Computed values

- amorphous InGaZnO4 of low density (5.24 g/cm³), O atom (bonded to 2 Ga and 1 Zn at 1.83 to 2.09 Å), defect-free, quenched sample 5: r2SCAN with semicore states (remark: such values missed their lab check; a learned potential made the glass) ¹⁷O quadrupole coupling C_Q (eQV_zz/h) 4.63 MHz